Computed values

Compound	Space group	Functional	Result
YAl	Cmcm	r2SCAN	root-mean-square Fermi velocity 4.00 10⁵ m/s; plasma frequency along a 3.26 eV; plasma frequency along b 2.71 eV; plasma frequency along c 3.65 eV
Co2In3	C2/m	r2SCAN	root-mean-square Fermi velocity 4.01 10⁵ m/s; plasma frequency along a 1.30 eV; plasma frequency along b 3.43 eV; plasma frequency along c 2.99 eV
L12 Pd3Au	Pm-3m	r2SCAN	root-mean-square Fermi velocity 4.82 10⁵ m/s
L12 TiRh3	-	r2SCAN	root-mean-square Fermi velocity 4.92 10⁵ m/s; plasma frequency along a 6.09 eV; plasma frequency along b 6.09 eV; plasma frequency along c 6.09 eV
A15 Mo3Os	Pm-3n	r2SCAN	root-mean-square Fermi velocity 4.14 10⁵ m/s; plasma frequency along a 5.09 eV; plasma frequency along b 5.09 eV; plasma frequency along c 5.09 eV
Ni3RhSi4	P2_1/m	r2SCAN	root-mean-square Fermi velocity 5.55 10⁵ m/s; plasma frequency along a 4.64 eV; plasma frequency along b 4.54 eV; plasma frequency along c 2.47 eV
MoAlSi	I4mm	r2SCAN	root-mean-square Fermi velocity 3.03 10⁵ m/s; plasma frequency along a 3.66 eV; plasma frequency along b 3.66 eV; plasma frequency along c 2.99 eV
AuSi	P63/mmc	r2SCAN	root-mean-square Fermi velocity 10.50 10⁵ m/s; plasma frequency along a 7.38 eV; plasma frequency along b 7.38 eV; plasma frequency along c 7.52 eV
Sc3ZrN4	Cmmm	r2SCAN	root-mean-square Fermi velocity 8.62 10⁵ m/s; plasma frequency along a 5.13 eV; plasma frequency along b 4.92 eV; plasma frequency along c 5.15 eV
ZrMoAl	Imma	r2SCAN	root-mean-square Fermi velocity 3.85 10⁵ m/s; plasma frequency along a 4.02 eV; plasma frequency along b 4.38 eV; plasma frequency along c 4.29 eV
Ni4AlGe3	Cm	r2SCAN	root-mean-square Fermi velocity 5.10 10⁵ m/s; plasma frequency along a 3.74 eV; plasma frequency along b 6.22 eV; plasma frequency along c 4.22 eV
Pd2AsTe	P-6m2	r2SCAN	root-mean-square Fermi velocity 7.14 10⁵ m/s; plasma frequency along a 5.65 eV; plasma frequency along b 5.65 eV; plasma frequency along c 6.23 eV
Zr4Os2N	Fd-3m	r2SCAN	root-mean-square Fermi velocity 2.36 10⁵ m/s; plasma frequency along a 1.62 eV; plasma frequency along b 1.62 eV; plasma frequency along c 1.62 eV
Sc2AlB2	P-6m2	r2SCAN	root-mean-square Fermi velocity 4.88 10⁵ m/s; plasma frequency along a 6.05 eV; plasma frequency along b 6.05 eV; plasma frequency along c 3.62 eV
Y4RuIn3	Im-3m	r2SCAN	root-mean-square Fermi velocity 3.16 10⁵ m/s; plasma frequency along a 2.94 eV; plasma frequency along b 2.94 eV; plasma frequency along c 2.94 eV
Sc2Si	Pnma	r2SCAN	root-mean-square Fermi velocity 2.35 10⁵ m/s; plasma frequency along a 1.26 eV; plasma frequency along b 2.24 eV; plasma frequency along c 1.69 eV
V4Ga2N	I4_1/amd	r2SCAN	root-mean-square Fermi velocity 2.09 10⁵ m/s; plasma frequency along a 2.20 eV; plasma frequency along b 2.20 eV; plasma frequency along c 1.49 eV
Li2AgAl	F-43m	r2SCAN	root-mean-square Fermi velocity 10.84 10⁵ m/s; plasma frequency along a 7.81 eV; plasma frequency along b 7.81 eV; plasma frequency along c 7.81 eV
Y4PdZn	F-43m	r2SCAN	root-mean-square Fermi velocity 1.59 10⁵ m/s; plasma frequency along a 1.51 eV; plasma frequency along b 1.51 eV; plasma frequency along c 1.51 eV
ScTi3N4	Cmmm	r2SCAN	root-mean-square Fermi velocity 5.93 10⁵ m/s; plasma frequency along a 5.92 eV; plasma frequency along b 6.03 eV; plasma frequency along c 5.95 eV
ZrNb3C4	I4/mmm	r2SCAN	root-mean-square Fermi velocity 7.01 10⁵ m/s; plasma frequency along a 6.64 eV; plasma frequency along b 6.64 eV; plasma frequency along c 5.14 eV
Ti5In4Al	P4/mmm	r2SCAN	root-mean-square Fermi velocity 3.11 10⁵ m/s; plasma frequency along a 3.28 eV; plasma frequency along b 3.28 eV; plasma frequency along c 1.60 eV
ZrSi2-type LuGe2	-	r2SCAN	root-mean-square Fermi velocity 8.15 10⁵ m/s; plasma frequency along a 5.91 eV; plasma frequency along b 3.91 eV; plasma frequency along c 6.92 eV
SrPtIn2	Cmcm	r2SCAN	root-mean-square Fermi velocity 6.37 10⁵ m/s; plasma frequency along a 4.28 eV; plasma frequency along b 3.39 eV; plasma frequency along c 4.86 eV